Simulation summary

amorphous In-Zn oxide (In:Zn = 1:5), O atom (neighbours Zn at 1.95 Å (which has 4 O), Zn at 1.96 Å (4 O), Zn at 2.15 Å (4 O), In at 2.18 Å (6 O); 2.9 Å from the defect) at an O vacancy holding one H (charge +1; as H on metal; the missing O was bonded to 2 In and 2 Zn; nearest metals Zn at 2.0 Å, Zn at 2.0 Å, In at 2.2 Å, In at 2.9 Å and Zn at 3.2 Å) by r2SCAN (remark: not checked against measurements; a learned potential made the glass; without the cell's charged background, about 0.2 eV higher per unit of positive charge; with the core hole its sign may differ) -> initial-state O 1s binding-energy shift (relative to its element's mean in the defect-free film) 0.15 eV, initial-state O 1s binding-energy shift (relative to the same atom without the defect) 0.57 eV
amorphous Ga-Zn oxide (Ga:Zn = 1:5), O atom (bonded to 1 Ga and 2 Zn; 3.96 Å from the defect) at interstitial H (charge +1; as a hydroxyl; nearest metals Zn at 2.4 Å, Ga at 2.5 Å, Zn at 2.6 Å, Ga at 2.6 Å and Zn at 2.8 Å) by r2SCAN (remark: not checked against measurements; a learned potential made the glass; without the cell's charged background, about 0.2 eV higher per unit of positive charge; with the core hole its sign may differ) -> initial-state O 1s binding-energy shift (relative to its element's mean in the defect-free film) -0.04 eV, initial-state O 1s binding-energy shift (relative to the same atom without the defect) 0.12 eV
amorphous indium zinc oxide with an atomic In:Zn ratio of 1:3, O atom (bonded to 3 In and 1 Zn; 3.08 Å from the defect) at an O vacancy holding two H (charge 0; as two H on metals; the missing O was bonded to 3 In and 1 Zn; nearest metals In at 1.7 Å, Zn at 2.3 Å, In at 2.4 Å, In at 2.7 Å and In at 3.6 Å) by r2SCAN (remark: not checked against measurements; a learned potential made the glass; with the core hole its sign may differ) -> initial-state O 1s binding-energy shift (relative to its element's mean in the defect-free film) 0.03 eV, initial-state O 1s binding-energy shift (relative to the same atom without the defect) -0.06 eV
amorphous mixed oxide of indium, gallium and zinc in the atomic proportions 2:1:3, O atom (bonded to 2 In and 2 Ga; 3.65 Å from the defect) at interstitial H (charge -1; as a hydroxyl; nearest metals Zn at 2.3 Å, In at 2.5 Å, Zn at 2.6 Å, In at 2.8 Å and In at 2.8 Å) by r2SCAN (remark: not checked against measurements; a learned potential made the glass; it may ionize in a larger cell; metals trap two of the electrons, and in HSE06 such forms are almost never as stable as charge +1; without the cell's charged background, about 0.2 eV higher per unit of positive charge; with the core hole its sign may differ) -> initial-state O 1s binding-energy shift (relative to its element's mean in the defect-free film) -0.17 eV, initial-state O 1s binding-energy shift (relative to the same atom without the defect) 0.05 eV
amorphous gallium zinc oxide with an atomic Ga:Zn ratio of 1:1, O atom (bonded to 1 Ga and 2 Zn; 2.78 Å from the defect) at an O vacancy holding two H (charge +2; as one H on metal and a hydroxyl; the missing O was bonded to 1 Ga and 2 Zn; nearest metals Ga at 1.7 Å, Zn at 2.1 Å, Zn at 2.1 Å, Zn at 2.9 Å and Zn at 3.8 Å) by r2SCAN (remark: not checked against measurements; a learned potential made the glass; without the cell's charged background, about 0.2 eV higher per unit of positive charge; with the core hole its sign may differ) -> initial-state O 1s binding-energy shift (relative to its element's mean in the defect-free film) 0.08 eV, initial-state O 1s binding-energy shift (relative to the same atom without the defect) 0.48 eV
amorphous Ga$_{2}$O$_{3}$, O atom (bonded to 3 Ga; 3.77 Å from the defect) at interstitial H (charge -1; as H on metal; nearest metals Ga at 1.6 Å, Ga at 2.3 Å, Ga at 3.0 Å, Ga at 3.1 Å and Ga at 3.2 Å) by r2SCAN (remark: not checked against measurements; a learned potential made the glass; usually not the lowest form at this charge; without the cell's charged background, about 0.2 eV higher per unit of positive charge; with the core hole its sign may differ) -> initial-state O 1s binding-energy shift (relative to its element's mean in the defect-free film) -0.34 eV, initial-state O 1s binding-energy shift (relative to the same atom without the defect) -0.06 eV
amorphous InGaZnO$_{4}$, O atom (bonded to 2 In and 1 Ga; 3.98 Å from the defect) at interstitial H (charge +1; as a hydroxyl; nearest metals In at 2.5 Å, Zn at 2.5 Å, Zn at 2.5 Å, Ga at 2.8 Å and Zn at 3.1 Å) by r2SCAN (remark: not checked against measurements; a learned potential made the glass; without the cell's charged background, about 0.2 eV higher per unit of positive charge; with the core hole its sign may differ) -> initial-state O 1s binding-energy shift (relative to its element's mean in the defect-free film) -0.35 eV, initial-state O 1s binding-energy shift (relative to the same atom without the defect) 0.12 eV
amorphous indium zinc oxide with an atomic In:Zn ratio of 1:2, O atom (bonded to 1 In and 3 Zn; 3.65 Å from the defect) at interstitial H (charge +1; as a hydroxyl; nearest metals Zn at 2.5 Å, Zn at 2.5 Å, Zn at 2.7 Å, Zn at 2.7 Å and In at 2.8 Å) by r2SCAN (remark: not checked against measurements; a learned potential made the glass; without the cell's charged background, about 0.2 eV higher per unit of positive charge; with the core hole its sign may differ) -> initial-state O 1s binding-energy shift (relative to its element's mean in the defect-free film) -0.23 eV, initial-state O 1s binding-energy shift (relative to the same atom without the defect) 0.03 eV
amorphous gallium zinc oxide with an atomic Ga:Zn ratio of 5:1, O atom (bonded to 3 Ga; 3.71 Å from the defect) at interstitial H (charge -1; as a hydroxyl; nearest metals Zn at 2.2 Å, Ga at 2.6 Å, Ga at 2.7 Å, Ga at 2.8 Å and Ga at 2.9 Å) by r2SCAN (remark: not checked against measurements; a learned potential made the glass; metals trap two of the electrons; includes a lasting rearrangement of the glass; without the cell's charged background, about 0.2 eV higher per unit of positive charge; with the core hole its sign may differ) -> initial-state O 1s binding-energy shift (relative to its element's mean in the defect-free film) 0.29 eV, initial-state O 1s binding-energy shift (relative to the same atom without the defect) -0.36 eV
amorphous gallium zinc oxide with an atomic Ga:Zn ratio of 2:1, O atom (bonded to 1 Ga and 2 Zn; 3.06 Å from the defect) at an O vacancy holding one H (charge +1; as H on metal; the missing O was bonded to 2 Ga and 1 Zn; nearest metals Zn at 1.9 Å, Ga at 2.0 Å, Ga at 2.5 Å, Ga at 3.1 Å and Ga at 3.2 Å) by r2SCAN (remark: not checked against measurements; a learned potential made the glass; without the cell's charged background, about 0.2 eV higher per unit of positive charge; with the core hole its sign may differ) -> initial-state O 1s binding-energy shift (relative to its element's mean in the defect-free film) -0.16 eV, initial-state O 1s binding-energy shift (relative to the same atom without the defect) 0.18 eV
amorphous indium zinc oxide with an atomic In:Zn ratio of 2:1, O atom (of a hydroxyl; neighbours Zn at 1.98 Å (which has 4 O), Zn at 2.22 Å (5 O), In at 2.28 Å (6 O); H at 0.990 Å; 0.99 Å from the defect) at interstitial H (charge -1; as a hydroxyl; nearest metals Zn at 2.1 Å, Zn at 2.4 Å, In at 2.7 Å, In at 2.8 Å and In at 2.9 Å) by r2SCAN (remark: not checked against measurements; a learned potential made the glass; it may ionize in a larger cell; metals trap two of the electrons, and in HSE06 such forms are almost never as stable as charge +1; without the cell's charged background, about 0.2 eV higher per unit of positive charge; with the core hole its sign may differ) -> initial-state O 1s binding-energy shift (relative to its element's mean in the defect-free film) 0.61 eV, initial-state O 1s binding-energy shift (relative to the same atom without the defect) 0.24 eV
amorphous mixed oxide of indium, gallium and zinc in the atomic proportions 2:3:1, O atom (bonded to 2 In and 2 Zn; 3.28 Å from the defect) at an O vacancy with one H 2.9 Å away (charge -1; as H on metal; the missing O was bonded to 1 In and 2 Ga; the metals nearest to the vacant site are Ga at 1.4 Å, Ga at 1.6 Å, In at 2.2 Å, Ga at 2.8 Å and Ga at 3.5 Å) by r2SCAN (remark: not checked against measurements; a learned potential made the glass; metals trap two of the electrons, and in HSE06 such forms are almost never as stable as charge +1; without the cell's charged background, about 0.2 eV higher per unit of positive charge; with the core hole its sign may differ) -> initial-state O 1s binding-energy shift (relative to its element's mean in the defect-free film) -0.56 eV, initial-state O 1s binding-energy shift (relative to the same atom without the defect) -0.06 eV
amorphous mixed oxide of indium, gallium and zinc in the atomic proportions 3:1:1, O atom (bonded to 2 In and 1 Ga; 3.11 Å from the defect) at an O vacancy holding one H (charge -1; as H on metal; the missing O was bonded to 2 In and 2 Zn; nearest metals Zn at 1.8 Å, Zn at 1.9 Å, In at 2.1 Å, In at 2.6 Å and Zn at 3.7 Å) by r2SCAN (remark: not checked against measurements; a learned potential made the glass; it may ionize in a larger cell; metals trap two of the electrons, and in HSE06 such forms are almost never as stable as charge +1; without the cell's charged background, about 0.2 eV higher per unit of positive charge; with the core hole its sign may differ) -> initial-state O 1s binding-energy shift (relative to its element's mean in the defect-free film) 0.30 eV, initial-state O 1s binding-energy shift (relative to the same atom without the defect) 0.08 eV
amorphous In-Zn oxide (In:Zn = 5:1), O atom (bonded to 3 In; 3.59 Å from the defect) at interstitial H (charge -1; as a hydroxyl; nearest metals In at 2.4 Å, In at 2.7 Å, In at 2.8 Å, In at 2.8 Å and Zn at 3.2 Å) by r2SCAN (remark: not checked against measurements; a learned potential made the glass; it may ionize in a larger cell; metals trap two of the electrons, and in HSE06 such forms are almost never as stable as charge +1; includes a lasting rearrangement of the glass; without the cell's charged background, about 0.2 eV higher per unit of positive charge; with the core hole its sign may differ) -> initial-state O 1s binding-energy shift (relative to its element's mean in the defect-free film) -0.05 eV, initial-state O 1s binding-energy shift (relative to the same atom without the defect) -0.12 eV
amorphous In-Ga-Zn oxide (In:Ga:Zn = 3:2:1), O atom (bonded to 2 In and 2 Ga; 2.87 Å from the defect) at an O vacancy holding one H (charge -1; as H on metal; the missing O was bonded to 1 In, 1 Ga and 2 Zn; nearest metals Ga at 1.8 Å, Zn at 1.8 Å, In at 2.4 Å, Zn at 2.4 Å and Ga at 2.6 Å) by r2SCAN (remark: not checked against measurements; a learned potential made the glass; it may ionize in a larger cell; metals trap two of the electrons, and in HSE06 such forms are almost never as stable as charge +1; without the cell's charged background, about 0.2 eV higher per unit of positive charge; with the core hole its sign may differ) -> initial-state O 1s binding-energy shift (relative to its element's mean in the defect-free film) 0.52 eV, initial-state O 1s binding-energy shift (relative to the same atom without the defect) -0.23 eV
amorphous indium gallium oxide with an atomic In:Ga ratio of 1:2, O atom (bonded to 1 In and 1 Ga; 2.58 Å from the defect) at interstitial H (charge -1; as H on metal; nearest metals In at 1.9 Å, In at 2.0 Å, Ga at 3.2 Å, Ga at 3.2 Å and In at 3.5 Å) by r2SCAN (remark: not checked against measurements; a learned potential made the glass; usually not the lowest form at this charge; includes a lasting rearrangement of the glass; without the cell's charged background, about 0.2 eV higher per unit of positive charge; with the core hole its sign may differ) -> initial-state O 1s binding-energy shift (relative to its element's mean in the defect-free film) -0.95 eV, initial-state O 1s binding-energy shift (relative to the same atom without the defect) 0.01 eV
amorphous mixed oxide of indium, gallium and zinc in the atomic proportions 1:2:1, O atom (bonded to 2 In, 1 Ga and 1 Zn; 3.12 Å from the defect) at an O vacancy holding one H (charge +1; as H on metal; the missing O was bonded to 2 Ga and 1 Zn; nearest metals Ga at 1.7 Å, Zn at 2.2 Å, Ga at 2.9 Å, Ga at 3.0 Å and Zn at 3.3 Å) by r2SCAN (remark: not checked against measurements; a learned potential made the glass; includes a lasting rearrangement of the glass; without the cell's charged background, about 0.2 eV higher per unit of positive charge; with the core hole its sign may differ) -> initial-state O 1s binding-energy shift (relative to its element's mean in the defect-free film) -0.66 eV, initial-state O 1s binding-energy shift (relative to the same atom without the defect) -0.60 eV
amorphous indium gallium oxide with an atomic In:Ga ratio of 1:1, O atom (bonded to 2 In and 1 Ga; 2.37 Å from the defect) at an O vacancy holding one H (charge +1; as H on metal; the missing O was bonded to 2 In and 2 Ga; nearest metals Ga at 1.6 Å, In at 2.2 Å, In at 2.3 Å, Ga at 2.6 Å and Ga at 3.6 Å) by r2SCAN (remark: not checked against measurements; a learned potential made the glass; without the cell's charged background, about 0.2 eV higher per unit of positive charge; with the core hole its sign may differ) -> initial-state O 1s binding-energy shift (relative to its element's mean in the defect-free film) -0.54 eV, initial-state O 1s binding-energy shift (relative to the same atom without the defect) -0.09 eV
amorphous indium gallium oxide with an atomic In:Ga ratio of 1:5, O atom (bonded to 3 Ga; 3.10 Å from the defect) at interstitial H (charge -1; as a hydroxyl; nearest metals Ga at 2.5 Å, Ga at 2.5 Å, Ga at 2.6 Å, Ga at 2.6 Å and Ga at 2.9 Å) by r2SCAN (remark: not checked against measurements; a learned potential made the glass; metals trap two of the electrons, and in HSE06 such forms are almost never as stable as charge +1; includes a lasting rearrangement of the glass; without the cell's charged background, about 0.2 eV higher per unit of positive charge; with the core hole its sign may differ) -> initial-state O 1s binding-energy shift (relative to its element's mean in the defect-free film) 0.39 eV, initial-state O 1s binding-energy shift (relative to the same atom without the defect) 0.02 eV
amorphous indium gallium oxide with an atomic In:Ga ratio of 2:1, O atom (bonded to 3 In and 1 Ga; 2.85 Å from the defect) at an O vacancy holding one H (charge +1; as H on metal; the missing O was bonded to 2 In and 1 Ga; nearest metals Ga at 1.9 Å, In at 2.1 Å, In at 2.2 Å, In at 3.4 Å and In at 3.6 Å) by r2SCAN (remark: not checked against measurements; a learned potential made the glass; without the cell's charged background, about 0.2 eV higher per unit of positive charge; with the core hole its sign may differ) -> initial-state O 1s binding-energy shift (relative to its element's mean in the defect-free film) 0.24 eV, initial-state O 1s binding-energy shift (relative to the same atom without the defect) 0.28 eV
amorphous mixed oxide of indium, gallium and zinc in the atomic proportions 1:4:1, O atom (bonded to 2 Ga and 1 Zn; 3.05 Å from the defect) at interstitial H (charge -1; as a hydroxyl; nearest metals Zn at 2.3 Å, Ga at 2.3 Å, In at 2.5 Å, Ga at 2.8 Å and Ga at 3.0 Å) by r2SCAN (remark: not checked against measurements; a learned potential made the glass; metals trap two of the electrons, and in HSE06 such forms are almost never as stable as charge +1; without the cell's charged background, about 0.2 eV higher per unit of positive charge; with the core hole its sign may differ) -> initial-state O 1s binding-energy shift (relative to its element's mean in the defect-free film) 0.01 eV, initial-state O 1s binding-energy shift (relative to the same atom without the defect) 0.17 eV
amorphous Ga-Zn oxide (Ga:Zn = 1:2), O atom (bonded to 2 Ga and 1 Zn; 2.81 Å from the defect) at interstitial H (charge +1; as a hydroxyl; nearest metals Ga at 2.4 Å, Zn at 2.4 Å, Zn at 2.5 Å, Zn at 2.9 Å and Zn at 3.0 Å) by r2SCAN (remark: not checked against measurements; a learned potential made the glass; includes a lasting rearrangement of the glass; without the cell's charged background, about 0.2 eV higher per unit of positive charge; with the core hole its sign may differ) -> initial-state O 1s binding-energy shift (relative to its element's mean in the defect-free film) -0.34 eV, initial-state O 1s binding-energy shift (relative to the same atom without the defect) 0.29 eV
amorphous mixed oxide of indium, gallium and zinc in the atomic proportions 1:3:6, O atom (neighbours Ga at 1.85 Å (which has 4 O), Ga at 1.86 Å (4 O), Zn at 1.95 Å (4 O); 3.64 Å from the defect) at an O vacancy holding two H (charge 0; as two H on metals; the missing O was bonded to 1 Ga and 3 Zn; nearest metals Ga at 1.6 Å, Zn at 2.1 Å, Zn at 2.2 Å, Zn at 2.7 Å and Zn at 3.4 Å) by r2SCAN (remark: not checked against measurements; a learned potential made the glass; with the core hole its sign may differ) -> initial-state O 1s binding-energy shift (relative to its element's mean in the defect-free film) 0.14 eV, initial-state O 1s binding-energy shift (relative to the same atom without the defect) -0.33 eV
amorphous In-Ga-Zn oxide (In:Ga:Zn = 2:1:2), O atom (neighbours Ga at 1.93 Å (which has 3 O), In at 2.06 Å (5 O), In at 2.08 Å (4 O); 2.99 Å from the defect) at an O vacancy (charge 0; the missing O was bonded to 1 In, 1 Ga and 1 Zn; nearest metals Ga at 1.7 Å, Zn at 1.8 Å, Zn at 2.6 Å, In at 2.9 Å and Ga at 3.7 Å) by r2SCAN (remark: not checked against measurements; a learned potential made the glass; with the core hole its sign may differ) -> initial-state O 1s binding-energy shift (relative to its element's mean in the defect-free film) 0.10 eV, initial-state O 1s binding-energy shift (relative to the same atom without the defect) -0.42 eV
amorphous mixed oxide of indium, gallium and zinc in the atomic proportions 1:1:2, O atom (bonded to 1 In and 3 Zn; 3.03 Å from the defect) at an O vacancy holding two H (charge 0; as two H on metals; the missing O was bonded to 1 In, 1 Ga and 2 Zn; nearest metals In at 2.1 Å, Zn at 2.1 Å, Zn at 2.1 Å, Ga at 2.5 Å and Zn at 3.4 Å) by r2SCAN (remark: not checked against measurements; a learned potential made the glass; with the core hole its sign may differ) -> initial-state O 1s binding-energy shift (relative to its element's mean in the defect-free film) -0.27 eV, initial-state O 1s binding-energy shift (relative to the same atom without the defect) 0.01 eV
amorphous In-Ga-Zn oxide (In:Ga:Zn = 2:2:1), interstitial H (charge -1; with two electrons trapped on metals) by r2SCAN (remark: not checked against measurements; a learned potential made the glass; without the cell's charged background, about 0.2 eV higher per unit of positive charge; with the core hole its sign may differ; some sites may ionize in a larger cell; some sites aren't minima in HSE06; some sites include a lasting rearrangement of the glass; most sites are probably less stable than at charge +1) -> initial-state O 1s binding-energy shift (averaged over the O other than a hydroxyl's within 4 Å of the defect, relative to the same atoms without it, mean over 33 sites) -0.06 eV, initial-state O 1s binding-energy shift (averaged over the O other than a hydroxyl's within 4 Å of the defect, relative to the same atoms without it, lowest of 33 sites) -0.30 eV, initial-state O 1s binding-energy shift (averaged over the O other than a hydroxyl's within 4 Å of the defect, relative to the same atoms without it, highest of 33 sites) 0.17 eV
amorphous mixed oxide of indium, gallium and zinc in the atomic proportions 10:1:1, O atom (bonded to 3 In and 1 Ga; 3.65 Å from the defect) at an O vacancy (charge +2; the missing O was bonded to 4 In; nearest metals In at 2.1 Å, In at 2.2 Å, In at 2.5 Å, In at 2.7 Å and In at 3.0 Å) by r2SCAN (remark: not checked against measurements; a learned potential made the glass; includes a lasting rearrangement of the glass; without the cell's charged background, about 0.2 eV higher per unit of positive charge; with the core hole its sign may differ) -> initial-state O 1s binding-energy shift (relative to its element's mean in the defect-free film) 0.58 eV, initial-state O 1s binding-energy shift (relative to the same atom without the defect) 0.13 eV
amorphous indium zinc oxide with an atomic In:Zn ratio of 1:1, O atom (of a hydroxyl; neighbours In at 2.08 Å (which has 5 O), In at 2.32 Å (6 O), In at 2.39 Å (6 O); H at 1.013 Å; 1.01 Å from the defect) at interstitial H (charge +1; as a hydroxyl; nearest metals Zn at 2.5 Å, In at 2.6 Å, In at 2.6 Å, In at 2.7 Å and In at 3.1 Å) by r2SCAN (remark: not checked against measurements; a learned potential made the glass; includes a lasting rearrangement of the glass; without the cell's charged background, about 0.2 eV higher per unit of positive charge; with the core hole its sign may differ) -> initial-state O 1s binding-energy shift (relative to its element's mean in the defect-free film) 0.76 eV, initial-state O 1s binding-energy shift (relative to the same atom without the defect) 0.77 eV
amorphous In$_{2}$O$_{3}$, O atom (bonded to 4 In; to 3 In without the defect; 3.74 Å from the defect) at interstitial H (charge -1; as a hydroxyl; nearest metals In at 2.6 Å, In at 2.7 Å, In at 2.9 Å, In at 3.2 Å and In at 3.2 Å) by r2SCAN (remark: not checked against measurements; a learned potential made the glass; metals trap two of the electrons, and in HSE06 such forms are almost never as stable as charge +1; includes a lasting rearrangement of the glass; without the cell's charged background, about 0.2 eV higher per unit of positive charge; with the core hole its sign may differ) -> initial-state O 1s binding-energy shift (relative to its element's mean in the defect-free film) -0.21 eV, initial-state O 1s binding-energy shift (relative to the same atom without the defect) 0.42 eV
amorphous mixed oxide of indium, gallium and zinc in the atomic proportions 2:1:1, O atom (bonded to 3 In and 1 Zn; to 3 In and 1 Ga without the defect; 2.69 Å from the defect) at an O vacancy holding one H (charge +1; as H on metal; the missing O was bonded to 1 In, 2 Ga and 1 Zn; nearest metals Ga at 1.8 Å, Zn at 1.8 Å, In at 2.2 Å, Ga at 2.9 Å and In at 3.7 Å) by r2SCAN (remark: not checked against measurements; a learned potential made the glass; without the cell's charged background, about 0.2 eV higher per unit of positive charge; with the core hole its sign may differ) -> initial-state O 1s binding-energy shift (relative to its element's mean in the defect-free film) -0.47 eV, initial-state O 1s binding-energy shift (relative to the same atom without the defect) -0.46 eV